Computed values

- In₄Al₄P₃As₅ in Cm, monoclinic: PBE0 volume 24.4 Å³ per atom
- VTa₃Nb₂C₃ in P3m1, trigonal: HSE06 hybrid DFT computed band gap 0.00 eV